Calculated properties

Crystal	Symmetry	Case	Theory	Remark	Result
Fe atom inserted into amorphous Si3N4	-	in charge state -1, EF = (E_VBM + E_CBM)/2, averaged over the most favourable site per cell	DFT (r2SCAN)	not checked against measurements; a learned potential made the glass; the guest binds to a flaw of the glass in some cells	heat of solution relative to bulk Fe 1.87 eV; solution energy with a gas-phase Fe atom as reference -2.76 eV
zinc blende Si0.5Ge0.5	F-43m	complex formed by an interstitial fluorine atom and a boron-for-germanium substitution, an ordered alloy, charge -1, spin 1/2, about Cs symmetry, nucleus: Si with 4 Ge at 2.39 to 2.40 Å, 5.51 Å from the atom with the most spin	r2SCAN on HSE06 geometries	this charge is never the stable one; probably depends on the cell's size; the isotropic part lacks core polarization	A_iso(²⁹Si) -48.8 MHz; axial spin-dipolar term b of the ²⁹Si A-tensor (A∥ = a_iso + 2b) -3.41 MHz
diamond cubic Si	Fd-3m	Se on Si's site next to Se on Si's site, in its lowest form at each charge	DD-r2SCAN	-	minimum principal component of the elastic dipole tensor, charge state +2, Fermi level at the valence band maximum (positive for expansion) 1.7 eV; intermediate principal component of the defect elastic dipole in charge state +2, Fermi energy at the valence-band maximum, positive for a defect that expands the host 1.7 eV; maximum principal elastic dipole, charge +2, EF − E_VBM = 0 (positive for expansion) 18.5 eV
V_O + 2 F near the a-La2O3/a-SiO2 interface	-	within non-crystalline La2O3, 0.5 Å from interface no. 1	hybrid DFT (HSE06)	one site in one model; a nearby site is lower; a lower state of another sort isn't counted; a lower structure may be missing; not checked against measurements	binding energy of 2 F relative to free atoms (positive = bound), with the Fermi level at the valence band maximum of amorphous La2O3 8.23 eV
amorphous In-Zn oxide (In:Zn = 5:1)	-	In atom (bonded to 6 O at 2.12 to 2.37 Å) (the lower in coupling of 2 such), defect-free, quenched sample 4	LAK on r2SCAN geometries	such values missed their lab check, which had only other elements; a learned potential made the glass	¹¹⁵In quadrupolar coupling constant C_Q -181 MHz
the reaction Ir(EtCp)(chd)* → Ir(cyclo[CH2CHCHCHCHCH])(EtCp)* + H* on Ir(211)	-	chd: 1,3-cyclohexadiene	harmonic transition-state theory on rev-vdW-DF2	this method missed its lab check on barriers; an adsorbate's ring lies on the surface, and has nearly left its metal; DFT didn't follow the whole path	log10 k_fwd (s⁻¹) at 200 °C 11.3; log10 k_fwd (s⁻¹) at 300 °C 11.5; log10 k_fwd (s⁻¹) at 400 °C 11.7; log10 of the reverse rate constant in s⁻¹ at 300 °C, per site at unit coverages -0.4
low-density amorphous InGaZnO4 (4.75 g/cm³)	-	In atom (bonded to 5 O; 3.72 Å from the defect) at an O vacancy holding two H (charge 0; as two H on metals; the missing O was bonded to 2 In, 1 Ga and 1 Zn; nearest metals In at 2.0 Å, Ga at 2.3 Å, Zn at 2.6 Å, In at 2.6 Å and Zn at 3.5 Å)	DFT (r2SCAN)	not checked against measurements; a learned potential made the glass; includes a lasting rearrangement of the glass; with the core hole its sign may differ	In 1s binding energy shift in the initial-state approximation, relative to the In mean in the pristine film -0.10 eV; defect-induced initial-state shift in the In 1s binding energy of the same atom 0.11 eV
4H-SiC	P63mc	complex formed by an interstitial oxygen atom and an aluminum-for-silicon substitution, 4H polytype, charge +1, Cs symmetry, local vibrational mode: the 3rd highest of 4, mainly a stretch of Si-O, in a phonon gap	DFT (r2SCAN)	its lab check passed, but had no case like this	harmonic wavenumber 686 cm⁻¹; harmonic wavenumber after ¹⁶O → ¹⁸O isotopic substitution of the defect's oxygen 680 cm⁻¹; harmonic vibrational frequency with carbon-13 substituted for carbon-12 at a neighbouring site 1.97 Å from the defect's aluminum atom 681 cm⁻¹
NiAl	Pm-3m	in shear on (001) along [100], other stresses relaxed	DFT (r2SCAN)	past the first instability in r2SCAN	bond length d of the most stretched Ni–Ni pair at a shear strain of 19.2% 3.087 Å; bond length d of the most stretched Ni–Ni pair at a shear strain of 21% 3.200 Å; bond length d of the most stretched Ni–Ni pair at a shear strain of 22.3% 3.284 Å; bond length d of the most stretched Ni–Ni pair at a shear strain of 24.5% 3.420 Å; bond length d of the most stretched Ni–Ni pair at a shear strain of 28% 3.577 Å
bare Cu(100)	-	ordered monolayer of the carboxylic acid C12H22O2 (R-COOH → RCOO* + ½ H2, R = undec-10-enyl), 3.94 molecules per nm², 1 per cell	r2SCAN+rVV10 on rev-vdW-DF2 geometries	this kind of calculation missed its lab check; such changes were mostly too negative	Φ_coated − Φ_uncoated -0.51 eV
Al/Cu-terminated θ-CuAl2(101) slab with adsorbed OH	-	slab cell with a surface area of 1.41 nm²	optB88-vdW//rev-vdW-DF2	not checked against measurements; the surface itself rearranges; at best metastable in rev-vdW-DF2; lies above a mixture of thinner and denser layers in rev-vdW-DF2; may be far too high, as forms that rebuild the surface were set aside	adlayer formation energy per adsorbate at 10.7/nm², with gaseous H2O and H2 as reference states -1.38 eV; adlayer formation energy per adsorbate at 11.4/nm², with gaseous H2O and H2 as reference states -1.35 eV
amorphous Ga-Zn oxide (Ga:Zn = 5:1)	-	O atom (bonded to 1 Ga and 2 Zn; 3.47 Å from the defect) at interstitial H (charge -1; as a hydroxyl; nearest metals Ga at 2.5 Å, Ga at 2.8 Å, Ga at 2.8 Å, Ga at 2.8 Å and Zn at 3.2 Å)	LAK on r2SCAN geometries	such values missed their lab check; a learned potential made the glass; metals trap two of the electrons	¹⁷O quadrupole coupling constant (C_Q) 4.59 MHz
α-cristobalite SiO2(101) with OSiMe3 and OH coverages of 2.4 and 2.4 nm⁻²	-	C atom (in a molecule with no bond to the surface; bonded to 2 H and 2 C; one of 2 alike) of intact adsorbed BuOH, surface concentration Γ = 0.61 nm⁻²	HSE06 ΔSCF on r2SCAN+rVV10 geometries	not checked against measurements; one of several forms of this termination	core-level C 1s binding-energy shift (relative to C bonded to 2 H and 2 C in gaseous BuOH, a mean over 2 such atoms) -1.04 eV
Ni2Si	Pnma	antimony-for-nickel substitution, lowest-energy inequivalent site, rich limits bounded by the elemental phases or spontaneous vacancy formation, competing compounds not considered	RPBE on r2SCAN geometries	not checked against measurements	solution energy of Sb under Ni-rich conditions, relative to bulk Sb 4.04 eV; solution energy of Sb under Si-rich conditions, relative to bulk Sb 3.27 eV
gaseous MoCp2Me2	-	name: bis(cyclopentadienyl)dimethylmolybdenum	G0W0@ωB97X-D3(BJ)//ωB97X-D3(BJ)	not checked against measurements	electron binding energy of occupied level 7, numbered downward from the highest with degenerate levels taken together 12.1 eV; electron binding energy of occupied level 8, numbered downward from the highest with degenerate levels taken together 13.0 eV; electron binding energy of occupied level 9, numbered downward from the highest with degenerate levels taken together 13.2 eV; electron binding energy of occupied level 10, numbered downward from the highest with degenerate levels taken together 13.5 eV; electron binding energy of occupied level 11, numbered downward from the highest with degenerate levels taken together 13.8 eV; electron binding energy of occupied level 12, numbered downward from the highest with degenerate levels taken together 14.0 eV
non-crystalline In–Ga–Zn oxide with [In]:[Ga]:[Zn] = 2:1:2	-	O atom (bonded to 3 In; 3.25 Å from the defect) at an O vacancy with one H 2.9 Å away (charge -1; as H on metal; the missing O was bonded to 2 Ga and 1 Zn; the metals nearest to the vacant site are In at 2.1 Å, In at 2.1 Å, Zn at 2.2 Å, Zn at 3.3 Å and Ga at 3.4 Å)	DFT (r2SCAN)	such values missed their lab check; a learned potential made the glass; it may ionize in a larger cell; metals trap two of the electrons, and in HSE06 such forms are almost never as stable as charge +1; includes a lasting rearrangement of the glass	¹⁷O quadrupole coupling constant (C_Q) 3.72 MHz; electric field gradient asymmetry parameter 0.24
amorphous In-Ga-Zn oxide (In:Ga:Zn = 1:4:1)	-	Zn atom (bonded to 4 O at 1.94 to 2.03 Å), defect-free, quenched sample 6	LAK on r2SCAN geometries	such values missed their lab check; a learned potential made the glass	⁶⁷Zn NQCC (C_Q) -18.8 MHz
β-Si3N4(0001) with 6.0 NH2/nm² and 6.0 NH/nm²	-	band of the Si-N stretch of NH2 bonded to Si (mixed with the motion of the slab's own bonds; 4 modes per cell) at the reacting site before the step N-H* + SiMe3(NMe2) → N-SiMe2(NMe2)* + CH4, 1.5 nm² per periodic cell	DFT-PBEsol	not checked against measurements	integrated IR absorption intensity per cell, polarised along the surface normal 66 km/mol
non-crystalline In–Ga–Zn oxide with [In]:[Ga]:[Zn] = 2:3:1	-	O atom (neighbours Ga at 1.80 Å (which has 4 O), Zn at 1.98 Å (4 O), In at 2.09 Å (5 O); 2.94 Å from the defect) at interstitial H (charge -1; as H on metal; nearest metals In at 2.0 Å, In at 2.0 Å, Ga at 2.6 Å, Zn at 3.2 Å and In at 3.3 Å)	r2SCAN ΔSCF	not checked against measurements; a learned potential made the glass; usually not the lowest form at this charge; without the cell's charged background, about 0.2 eV higher per unit of positive charge	ΔBE(O 1s) relative to the O mean in the defect-free film -0.30 eV
FeF3(01-12), fivefold site	-	reaction Fe* + 3 F* + 2 Sn(acac)2(g) → Fe vacancy + FeF(acac)2(g) + 2 SnF(acac)(g) at a top Fe atom (originally bonded to 5 F), 1.33 nm² slab cell	ωB97M-V//r2SCAN+rVV10	r2SCAN+rVV10 missed its lab check on which materials etch	energy change of the overall reaction per etched atom 3.31 eV
TiSi2	Cmcm	iodine interstitial migration, I sitting on an Si site, Si displaced, lowest-diffusivity direction, parallel to [010]	PBEsol + harmonic transition-state theory on rescaled r2SCAN geometries and vibrations	not checked against measurements; the lowest interstitial has a host atom off its site, which may take a high barrier to reach; the small cell strains the interstitial, raising its energy; the small cell strains the saddle, raising its energy; a lower path may have been missed; most of the impurity would be trapped at vacancies, so a measured diffusivity would be lower; reaching this path from the most stable site may cost more	log10 diffusivity (m²/s, T = 100 °C) -47.2; log10 diffusivity (m²/s, T = 400 °C) -29.0; log10 diffusivity (m²/s, T = 800 °C) -20.6; Arrhenius activation energy Ea of diffusion at 400 °C 3.02 eV; common logarithm of the diffusion frequency factor D₀ in m²/s at 400 °C -6.4
S substituting for one Mo atom at a depth of 2.5 Å in Mo(111)	-	-	rev-vdW-DF2	-	height of S relative to the top atomic plane of the clean surface -2.73 Å; off-center displacement of S 0.48 Å; nearest-neighbor S–Mo distance 2.32 Å; Bader net atomic charge Q(S) -0.94 e; max. host atom displacement 0.44 Å
an extra Cu atom in amorphous Ta36Si14N50	-	relaxed from the largest voids, mean over sites	PBEsol on r2SCAN geometries	the same calculation in r2SCAN missed its lab check; a learned potential made the glass; other atoms move most in some hops; some hops end in hardly any well; the glass settled further at some sites; an estimate, as the glass settled further at some sites; single hops understate the barrier to diffusion	saddle-point solution energy of the lowest-barrier hop vs. bulk Cu 1.50 eV
non-crystalline In–Ga–Zn oxide with [In]:[Ga]:[Zn] = 2:1:1	-	Zn atom (bonded to 4 O; 3.88 Å from the defect) at an O vacancy with one H 2.1 Å away (charge -1; as H on metal; the missing O was bonded to 2 In and 1 Ga; the metals nearest to the vacant site are Ga at 1.5 Å, In at 1.7 Å, In at 2.3 Å, Ga at 3.8 Å and In at 3.9 Å)	DFT (r2SCAN)	such values missed their lab check; a learned potential made the glass; metals trap two of the electrons, and in HSE06 such forms are almost never as stable as charge +1	⁶⁷Zn NQCC (C_Q) 15.1 MHz; electric field gradient asymmetry parameter 0.87
V_O with H and F added, near the amorphous Al2O3/amorphous InGaZnO4 interface	-	within non-crystalline Al2O3, 5.1 Å from interface no. 1	hybrid DFT (HSE06)	one site in one model	net spin polarization N↑ − N↓ in charge state 0 0.00 μB
a-In-Ga-O (cation ratio In:Ga = 1:5)	-	Ga atom (bonded to 4 O; 2.31 Å from the defect) at an O vacancy holding two H (charge +2; as one H on metal and a hydroxyl; the missing O was bonded to 3 Ga; nearest metals Ga at 1.9 Å, Ga at 2.2 Å, Ga at 2.3 Å, In at 3.5 Å and Ga at 3.7 Å)	DFT (r2SCAN)	not checked against measurements; a learned potential made the glass; without the cell's charged background, about 0.2 eV higher per unit of positive charge; with the core hole its sign may differ	Ga 1s binding energy shift in the initial-state approximation, relative to the Ga mean in the pristine film 0.27 eV; defect-induced initial-state shift in the Ga 1s binding energy of the same atom 0.35 eV
Mg+Nb co-substituted ZrO2 with the tetragonal P42/nmc structure (cation-site fractions: 6.25% Mg, 12.5% Nb)	-	cell and ions relaxed to zero stress, single Zr26Nb4Mg2O64 SQS cell	hybrid DFT (HSE06)	the same calculation in r2SCAN+rVV10 missed its lab check; the tetragonal cell is distorted, and is tetragonal only on average	mean static dielectric constant at fixed strain 46.4; lowest principal low-frequency permittivity at constant strain, electronic plus ionic 18.3; intermediate principal static dielectric constant at constant strain 48.4; largest eigenvalue of the static dielectric tensor at fixed strain 72.5
a-Ga-Zn-O (cation ratio Ga:Zn = 1:1)	-	O atom (neighbours Ga at 1.88 Å (which has 5 O), Zn at 1.96 Å (5 O), Zn at 2.00 Å (4 O), Zn at 2.13 Å (5 O)), defect-free quenched configuration #3, spectral broadening 1 eV, measured ZnO peak used as the energy calibration standard	r2SCAN with half a core hole	such values missed their lab check; a learned potential made the glass	O K-edge XANES onset energy at σ = 0.25 Mb 532.35 eV; O K-edge XAS centroid (528–548 eV) 539.31 eV; oxygen K-edge absorption peak energy (1st of 2 peaks) 534.8 eV; O K-edge photoabsorption peak location (no. 2 of 2) 540.1 eV
clean NiSi(010) (Pnma setting, b the shortest axis)	-	N atom (bonded to H and 2 Si, and to Si of the surface) of intact adsorbed SiMe3(NHSiMe3), surface concentration Γ = 0.44 nm⁻²	RPBE ΔSCF on r2SCAN+rVV10 geometries	not checked against measurements; the thin slab distorts; the surface is metastable, as it has a lower form; at best metastable, as a reacted form is lower	core-level N 1s binding-energy shift (relative to N bonded to H and 2 Si in gaseous SiMe3(NHSiMe3), after adding the adsorbate-free surface's work function) 0.96 eV
MgO	Fm-3m	Ga on Mg's site next to Ti on Mg's site, in its lowest form at each charge	DFT (r2SCAN)	not checked against measurements	(+1/-1) defect level above the top of the valence band 4.75 eV; pressure coefficient of ε(+1/-1) − EV 38 meV/GPa; linear pressure coefficient of E_CBM − ε(+1/-1) 23 meV/GPa
elementary step SiHCl3* → SiHCl2* + Cl* on the Si termination of TaSi2(10-12) at 17.7 nm⁻² Ta precoverage	-	slab cell with a surface area of 1.53 nm²	optB88-vdW//rev-vdW-DF2	the same calculation in rev-vdW-DF2 missed its lab check on clean surfaces' barriers; the layer has a lower arrangement that the search missed; the saddle is mainly another motion than the bond's breaking; the clean surface's value is doubtful; further bonds break past the saddle; it binds differently on the clean surface	transition-state energy relative to that on the clean surface, both referenced to the gas phase -0.98 eV
gaseous SiBr(NMe2)2	-	name: bromobis(dimethylamido)silicon	binary-encounter-Bethe (BEB) theory on G0W0 levels//ωB97X-D3(BJ)	not checked against measurements	50 eV total electron ionisation (EI) cross-section 24.0 Å²; 70 eV total electron ionisation (EI) cross-section 24.9 Å²; 100 eV total electron ionisation (EI) cross-section 23.9 Å²; 200 eV total electron ionisation (EI) cross-section 18.5 Å²; 500 eV total electron ionisation (EI) cross-section 10.6 Å²; 1000 eV total electron ionisation (EI) cross-section 6.39 Å²